First-principles data

Within r2SCAN + spin-orbit coupling + Boltzmann transport with a constant relaxation time, CaAu₂Si₂ (I4/mmm) (DFT-r2SCAN optimised crystal structure) (remark: the same calculation in r2SCAN missed its lab check on Hall coefficients for a constant mean free path) is found to have an ordinary weak-field Hall coefficient at 295 K (negative if electron-like) (field along a) of 0.162 ×10⁻¹⁰ m³/C, an ordinary weak-field Hall coefficient at 295 K (negative if electron-like) (field along c) of -0.244 ×10⁻¹⁰ m³/C and an ordinary weak-field Hall coefficient at 295 K (negative if electron-like) (averaged over directions) of 0.026 ×10⁻¹⁰ m³/C.

Within r2SCAN + spin-orbit coupling + Boltzmann transport with a constant relaxation time, CaPtAs (I4₁md) (DFT-r2SCAN optimised crystal structure) (remark: the same calculation in r2SCAN missed its lab check on Hall coefficients for a constant mean free path; a component's sign depends on the scattering that is assumed; so anisotropic that a polycrystal's value can lie far from the mean) is found to have an ordinary weak-field Hall coefficient at 295 K (negative if electron-like) (field along a) of 5.69 ×10⁻¹⁰ m³/C, an ordinary weak-field Hall coefficient at 295 K (negative if electron-like) (field along c) of -0.442 ×10⁻¹⁰ m³/C and an ordinary weak-field Hall coefficient at 295 K (negative if electron-like) (averaged over directions) of 3.65 ×10⁻¹⁰ m³/C.

Within HSE06 + Boltzmann transport with a constant relaxation time, Ir2Si (Pnma) (r2SCAN structure, axes b < a < c) (remark: the same calculation in r2SCAN missed its lab check on Hall coefficients for a constant mean free path; a component's sign depends on the scattering that is assumed) is found to have an ordinary weak-field Hall coefficient at 295 K (negative if electron-like) (field along a) of 4.71 ×10⁻¹⁰ m³/C, an ordinary weak-field Hall coefficient at 295 K (negative if electron-like) (field along b) of 0.997 ×10⁻¹⁰ m³/C, an ordinary weak-field Hall coefficient at 295 K (negative if electron-like) (field along c) of 0.429 ×10⁻¹⁰ m³/C and an ordinary weak-field Hall coefficient at 295 K (negative if electron-like) (averaged over directions) of 2.05 ×10⁻¹⁰ m³/C.

Hf₆CoBi₂ (P6̄2m) (DFT-r2SCAN optimised crystal structure) was studied in PBEsol + Boltzmann transport with a constant relaxation time (remark: the same calculation in r2SCAN missed its lab check on Hall coefficients for a constant mean free path; so anisotropic that a polycrystal's value can lie far from the mean), where its ordinary weak-field Hall coefficient at 295 K (negative if electron-like) (field along a) equals -1.85 ×10⁻¹⁰ m³/C, its ordinary weak-field Hall coefficient at 295 K (negative if electron-like) (field along c) equals 29.9 ×10⁻¹⁰ m³/C and its ordinary weak-field Hall coefficient at 295 K (negative if electron-like) (averaged over directions) equals 8.73 ×10⁻¹⁰ m³/C.

LaIr₄B₄ (P4₂/n) (DFT-r2SCAN optimised crystal structure) was studied in r2SCAN + spin-orbit coupling + Boltzmann transport with a constant mean free path (remark: the same calculation in r2SCAN missed its lab check; so anisotropic that a polycrystal's value can lie far from the mean), where its ordinary weak-field Hall coefficient at 295 K (negative if electron-like) (field along a) equals 6.44 ×10⁻¹⁰ m³/C, its ordinary weak-field Hall coefficient at 295 K (negative if electron-like) (field along c) equals -30.4 ×10⁻¹⁰ m³/C and its ordinary weak-field Hall coefficient at 295 K (negative if electron-like) (averaged over directions) equals -5.83 ×10⁻¹⁰ m³/C.

Within r2SCAN + spin-orbit coupling + Boltzmann transport with a constant relaxation time, YRh₃Si₂ (P6/mmm) (DFT-r2SCAN optimised crystal structure) (remark: the same calculation in r2SCAN missed its lab check on Hall coefficients for a constant mean free path; so anisotropic that a polycrystal's value can lie far from the mean) is found to have an ordinary weak-field Hall coefficient at 295 K (negative if electron-like) (field along a) of 1.16 ×10⁻¹⁰ m³/C, an ordinary weak-field Hall coefficient at 295 K (negative if electron-like) (field along c) of -7.28 ×10⁻¹⁰ m³/C and an ordinary weak-field Hall coefficient at 295 K (negative if electron-like) (averaged over directions) of -1.66 ×10⁻¹⁰ m³/C.

LiAg₂Ge (Fm3̄m) (DFT-r2SCAN optimised crystal structure) was studied in r2SCAN + spin-orbit coupling + Boltzmann transport with a constant mean free path (remark: the same calculation in r2SCAN missed its lab check), where its ordinary weak-field Hall coefficient at 295 K (negative if electron-like) equals 2.09 ×10⁻¹⁰ m³/C.

Mg₂Ir₅ZnB₂ (P4/mbm) (DFT-r2SCAN optimised crystal structure) was studied in HSE06 + Boltzmann transport with a constant mean free path (remark: the same calculation in r2SCAN missed its lab check; a component's sign depends on the scattering that is assumed; so anisotropic that a polycrystal's value can lie far from the mean), where its ordinary weak-field Hall coefficient at 295 K (negative if electron-like) (field along a) equals 2.50 ×10⁻¹⁰ m³/C, its ordinary weak-field Hall coefficient at 295 K (negative if electron-like) (field along c) equals -2.40 ×10⁻¹⁰ m³/C and its ordinary weak-field Hall coefficient at 295 K (negative if electron-like) (averaged over directions) equals 0.870 ×10⁻¹⁰ m³/C.

Within PBEsol + Boltzmann transport with a constant mean free path, Pd₂Al (Pnma) (geometry optimized at the r²SCAN level, axis convention b < a < c) (remark: the same calculation in r2SCAN missed its lab check; the mean Hall coefficient's sign depends on the scattering that is assumed) is found to have an ordinary weak-field Hall coefficient at 295 K (negative if electron-like) (field along a) of 0.778 ×10⁻¹⁰ m³/C, an ordinary weak-field Hall coefficient at 295 K (negative if electron-like) (field along b) of -1.18 ×10⁻¹⁰ m³/C, an ordinary weak-field Hall coefficient at 295 K (negative if electron-like) (field along c) of -0.136 ×10⁻¹⁰ m³/C and an ordinary weak-field Hall coefficient at 295 K (negative if electron-like) (averaged over directions) of -0.180 ×10⁻¹⁰ m³/C.

Within PBEsol + Boltzmann transport with a constant relaxation time, Lu₄NiGa₁₂ (Im3̄m) (DFT-r2SCAN optimised crystal structure) (remark: the same calculation in r2SCAN missed its lab check on Hall coefficients for a constant mean free path; the mean Hall coefficient's sign depends on the scattering that is assumed) is found to have an ordinary weak-field Hall coefficient at 295 K (negative if electron-like) of -5.83 ×10⁻¹⁰ m³/C.

Within r2SCAN + Boltzmann transport with a constant relaxation time, Ca2AgSi3 (Fmmm) (r2SCAN structure, axes a < b < c) (remark: this method missed its lab check on Hall coefficients for a constant mean free path; the mean Hall coefficient's sign depends on the scattering that is assumed; so anisotropic that a polycrystal's value can lie far from the mean) is found to have an ordinary weak-field Hall coefficient at 295 K (negative if electron-like) (field along a) of 1.35 ×10⁻¹⁰ m³/C, an ordinary weak-field Hall coefficient at 295 K (negative if electron-like) (field along b) of -14.3 ×10⁻¹⁰ m³/C, an ordinary weak-field Hall coefficient at 295 K (negative if electron-like) (field along c) of 17.2 ×10⁻¹⁰ m³/C and an ordinary weak-field Hall coefficient at 295 K (negative if electron-like) (averaged over directions) of 1.43 ×10⁻¹⁰ m³/C.

mitrofanovite Pt₃Te₄ (DFT-r2SCAN optimised crystal structure) was studied in HSE06 + Boltzmann transport with a constant relaxation time (remark: the same calculation in r2SCAN missed its lab check on Hall coefficients for a constant mean free path; without dispersion, so weakly bound layers or chains may lie too far apart; so anisotropic that a polycrystal's value can lie far from the mean), where its ordinary weak-field Hall coefficient at 295 K (negative if electron-like) (field along a) equals 4.20 ×10⁻¹⁰ m³/C, its ordinary weak-field Hall coefficient at 295 K (negative if electron-like) (field along c) equals 4.88 ×10⁻¹⁰ m³/C and its ordinary weak-field Hall coefficient at 295 K (negative if electron-like) (averaged over directions) equals 4.42 ×10⁻¹⁰ m³/C.

Within LAK + Boltzmann transport with a constant mean free path, FeB-type HfSi (Pnma) (r2SCAN structure, axes b < c < a) (remark: the same calculation in r2SCAN missed its lab check) is found to have an ordinary weak-field Hall coefficient at 295 K (negative if electron-like) (field along a) of -9.01 ×10⁻¹⁰ m³/C, an ordinary weak-field Hall coefficient at 295 K (negative if electron-like) (field along b) of -22.1 ×10⁻¹⁰ m³/C, an ordinary weak-field Hall coefficient at 295 K (negative if electron-like) (field along c) of -3.67 ×10⁻¹⁰ m³/C and an ordinary weak-field Hall coefficient at 295 K (negative if electron-like) (averaged over directions) of -11.6 ×10⁻¹⁰ m³/C.

Within r2SCAN + Boltzmann transport with a constant mean free path, KCu4S3 (P4/mmm) (r2SCAN structure) (remark: this method missed its lab check; so anisotropic that a polycrystal's value can lie far from the mean) is found to have an ordinary weak-field Hall coefficient at 295 K (negative if electron-like) (field along a) of 11.8 ×10⁻¹⁰ m³/C, an ordinary weak-field Hall coefficient at 295 K (negative if electron-like) (field along c) of 6.57 ×10⁻¹⁰ m³/C and an ordinary weak-field Hall coefficient at 295 K (negative if electron-like) (averaged over directions) of 10.1 ×10⁻¹⁰ m³/C.

B19 MoIr (geometry optimized at the r²SCAN level, axis convention b < a < c) was studied in r2SCAN + Boltzmann transport with a constant mean free path (remark: this method missed its lab check), where its ordinary weak-field Hall coefficient at 295 K (negative if electron-like) (field along a) equals 1.87 ×10⁻¹⁰ m³/C, its ordinary weak-field Hall coefficient at 295 K (negative if electron-like) (field along b) equals 1.62 ×10⁻¹⁰ m³/C, its ordinary weak-field Hall coefficient at 295 K (negative if electron-like) (field along c) equals 0.684 ×10⁻¹⁰ m³/C and its ordinary weak-field Hall coefficient at 295 K (negative if electron-like) (averaged over directions) equals 1.39 ×10⁻¹⁰ m³/C.

Within HSE06 + Boltzmann transport with a constant relaxation time, PtIn₂ (Fm3̄m) (DFT-r2SCAN optimised crystal structure) (remark: the same calculation in r2SCAN missed its lab check on Hall coefficients for a constant mean free path) is found to have an ordinary weak-field Hall coefficient at 295 K (negative if electron-like) of 1.27 ×10⁻¹⁰ m³/C.